Formula  Space group  System  Theory  Remark  Energy of formation [eV]
WTiB₂  Amm2, No. 38  neutral B vacancy (VB) (site 1 of 2), 28-atom cell, from the pure elements  SevenNet-0 (machine-learned potential)  -  1.8
AlIn₂N₃  P6₃mc, No. 186  neutral N vacancy (VN) (next to 3 Al and 1 In), 48-atom cell, from the pure elements  r²SCAN+D3(BJ)-ATM  -  4.0
PdRb₂Cl₃I  Amm2, No. 38  neutral Rb self-interstitial (Rbᵢ), 28-atom cell, from the pure elements  optB88-vdW  doubtful: it includes the strain energy of another functional's geometry  -2.1
ZnFe₁₄Mn  Cmmm, No. 65  neutral Fe vacancy (VFe) (site 4 of 6), 32-atom cell, from the pure elements  PBEsol  -  2.6
RhRuZrHf  F4̄3m, No. 216  neutral Zr antisite on the Hf site (ZrHf), 32-atom cell, from the pure elements  r²SCAN+SOC  doubtful: it includes the strain energy of another functional's geometry  0.2
Ga₄CdO₇  C2/c, No. 15  neutral Ga vacancy (VGa) (site 2 of 2), 24-atom cell, from the pure elements  PBEsol  -  9.9
Ga₂Ir₂La  P4/nmm, No. 129  neutral Ir vacancy (VIr) (4-fold site), 30-atom cell, from the pure elements  PBEsol  -  1.5
RbGeSbBr6  P312  neutral F interstitial, 27-atom cell, from the pure elements  LDA  doubtful: it includes the strain energy of another functional's geometry  -0.4